First-principles data

Within rev-vdW-DF2, the first-order saddle point for B diffusion into the ferromagnetic Ni(111) surface (boron coverage 2.1 nm⁻², connecting the most favorable sites on the surface and at most 2.15 Å beneath it) is found to have a vertical position of B above the clean surface's outermost atoms of 0.83 Å, a B–Ni nearest-neighbour distance of 1.77 Å, a Bader charge of the boron atom of 0.19 e and a change in slab magnetic moment of -1.8 Bohr magnetons.